DFT results

Q: What does r2SCAN give for MnAuCuAl [F-43m] (remark: doubtful: it includes the strain energy of another functional's geometry)?
A: The enthalpy of formation is -0.30 eV atom⁻¹.

Q: What does optB86b-vdW give for ScHfRhCo [F-43m] (remark: doubtful: it includes the strain energy of another functional's geometry)?
A: The enthalpy of formation is -0.66 eV atom⁻¹.

Q: What does PBEsol give for Ba2Ca7Se3Te6 [Cm]?
A: The enthalpy of formation is -1.76 eV atom⁻¹.

Q: What does HSE06 give for FeVSc2O6 [P2_1/c] (remark: doubtful: it includes the strain energy of another functional's geometry)?
A: The enthalpy of formation is -2.95 eV atom⁻¹.

Task: estimate the r²SCAN+rVV10 result for Zn4HgSTe4 [R3m].
Answer: enthalpy of formation -0.48 eV atom⁻¹

Task: estimate the r2SCAN result for Al2Ga3N3As2 [C2].
Answer: enthalpy of formation -0.65 eV atom⁻¹

Q: What does PET-OMat-S (machine-learned potential) give for Al6NiCo5 [Immm]?
A: The enthalpy of formation is -0.60 eV atom⁻¹.

Q: What does rev-vdW-DF2 give for RhSb3Se4S4 [C2/m]?
A: The enthalpy of formation is -0.29 eV atom⁻¹.

Task: estimate the r2SCAN result for Al6Cu4CaSr [P6/mmm].
Answer: enthalpy of formation -0.33 eV atom⁻¹

Task: estimate the r2SCAN result for MnK2I5 [I4mm].
Answer: enthalpy of formation -1.26 eV atom⁻¹

Experimentally, TiS (P63/mmc) has a formation enthalpy of -65 kcal/mol (298 K).
Task: estimate the HSE06 result for TiS [I41md] (remark: doubtful: it includes the strain energy of another functional's geometry).
Answer: enthalpy of formation -1.63 eV atom⁻¹

Task: estimate the PBEsol result for AlMoV2 [P4_2/mmc].
Answer: enthalpy of formation -0.17 eV atom⁻¹

Q: What does PET-OMat-S (machine-learned potential) give for Co2Fe [C2/m]?
A: The enthalpy of formation is 0.00 eV atom⁻¹.

Task: estimate the MACE-MPA-0 (machine-learned potential) result for SnIn5Au3 [Imm2].
Answer: enthalpy of formation -0.23 eV atom⁻¹

Task: estimate the PBEsol result for Pd8VTi3 [C2/m] (remark: doubtful: it relaxed to a cell whose proportions differ from the given one's by over 8%).
Answer: enthalpy of formation -0.56 eV atom⁻¹

Task: estimate the PET-OMat-S (machine-learned potential) result for Al2ScCu3SiSe8 [P-4].
Answer: enthalpy of formation -0.67 eV atom⁻¹

Task: estimate the PBEsol result for RhBa2 [P-3m1].
Answer: enthalpy of formation -0.08 eV atom⁻¹

Task: estimate the r2SCAN result for SnCo2Zr2 [P4/mbm].
Answer: enthalpy of formation -0.34 eV atom⁻¹

Task: estimate the PET-OMAD-S (machine-learned potential) result for Al3Sr2 [Cmcm].
Answer: enthalpy of formation -0.20 eV atom⁻¹

Q: What does PBEsol give for Co4Ag4Cu3Ru [Cm]?
A: The enthalpy of formation is 0.35 eV atom⁻¹.

Q: What does PET-OMat-S (machine-learned potential) give for Ta8Ti [I4/mmm]?
A: The enthalpy of formation is 0.02 eV atom⁻¹.

Task: estimate the r2SCAN result for a sheet of SnGeIn4Te8 [C2/m] (1 layer) (remark: doubtful: it includes the strain energy of another functional's geometry).
Answer: enthalpy of formation -0.29 eV atom⁻¹

Task: estimate the PBEsol result for GaV4Ta4Ge3 [P2/m].
Answer: enthalpy of formation -0.29 eV atom⁻¹

Task: estimate the AM05 result for Ga6PNAs3Sb [Pm].
Answer: enthalpy of formation -0.24 eV atom⁻¹